{"compound": "Ca2CuGa3Ge4", "space_group": "P-4m2", "method": "DFT-r2SCAN", "absorption of a small sphere in water (400 to 700 nm) [μm²/μm³]": 12, "absorption of a small sphere in water (700 to 1350 nm) [μm²/μm³]": 4.3}